r2SCAN+rVV10 run on AlMe2Cl adsorbed on hydroxylated monoclinic ZrO2(-111), with 4.5 bridging OH per nm², coverage 0.75 × 10¹⁴ cm⁻², molecular state (remark: partly dissociated, with a bond stretched by over 18%; a bond of the surface opens) finished: shortest bond from adsorbate Cl to surface Zr = 2.74 Å, shortest bond from adsorbate Al to surface O = 1.86 Å, shortest hydrogen bond (O-H···Cl, from the surface's H to the acceptor) = 2.26 Å, largest change in Al-Cl bond length on adsorption = 0.500 Å, largest change in Al-C bond length on adsorption = 0.057 Å